DFT results

When a neutral interstitial hydrogen atom in wurtzite cadmium telluride in No. 186 (36-atom supercell, Te-rich conditions) is calculated with TPSS (remark: doubtful: it includes the strain energy of another functional's geometry), the ΔE_f is 1.90 eV.

We ran r²SCAN+D3(BJ)-ATM on a neutral vacant germanium site in NaGeP in No. 156 (72-atom simulation cell, with respect to the elemental phases) and found that its ΔE_f is 2.71 eV.

We ran r²SCAN+rVV10 on the neutral palladium self-interstitial in La₂Pd₃NiGa₂ in No. 156 (32-atom simulation cell, with respect to the elemental phases) (remark: doubtful: a label or description may not fit the structure that was computed) and found that its ΔE_f is -0.41 eV.

We ran HSE06 on neutral antisite zirconium on the bismuth sublattice in Zr₆RuBi₂ in No. 157 (27-atom simulation cell, with respect to the elemental phases) (remark: doubtful: it includes the strain energy of another functional's geometry) and found that its ΔE_f is 2.27 eV.

We ran HSE06 on a neutral Mo vacancy (site 1 of 2) in Mo2Ru3Co3 in Amm2 (32-atom cell, from the pure elements) (remark: doubtful: it includes the strain energy of another functional's geometry) and found that its ΔE_f is 4.21 eV.

We ran HSE06 on a neutral La vacancy (next to 1 Ir and 2 Pt) in La8RuIrPt2 in P2/m (24-atom cell, from the pure elements) (remark: doubtful: it includes the strain energy of another functional's geometry) and found that its ΔE_f is 2.46 eV.

We ran r2SCAN on a neutral P vacancy (site 5 of 6) in In3GaAl2P6 in Pm (24-atom cell, from the pure elements) and found that its ΔE_f is 3.40 eV.

When neutral antisite zinc on the cadmium sublattice in MgCd₆ZnSe₈ in No. 119 (32-atom simulation cell, with respect to the elemental phases) is calculated with r2SCAN, the ΔE_f is -0.05 eV.

We ran PET-MAD-S 1.6 (machine-learned potential) on a neutral vacant lanthanum site in LaYS₂ in No. 166 (28-atom simulation cell, with respect to the elemental phases) and found that its ΔE_f is 1.94 eV.

We ran r²SCAN+D3(BJ) on a neutral Ti vacancy in TiTa5C3 in R3 (36-atom cell, from the pure elements) and found that its ΔE_f is 5.92 eV.

When a neutral vacant molybdenum site in MnMoP₂ in No. 194 (32-atom simulation cell, with respect to the elemental phases) is calculated with r2SCAN (remark: doubtful), the ΔE_f is 2.89 eV.

When a neutral vacant silver site in AgCu₂SbTe₄ in No. 121 (40-atom simulation cell, with respect to the elemental phases) is calculated with MACE-MPA-0 (machine-learned potential), the ΔE_f is 0.55 eV.